HSEsol run on BaSrTaNbO₆ (No. 216) (remark: doubtful: it includes the strain energy of another functional's geometry) finished: Ba₂TaNbO₆–Sr₂TaNbO₆ mixing energy (Fm3̄m endmembers as reference) = 3.479 meV atom⁻¹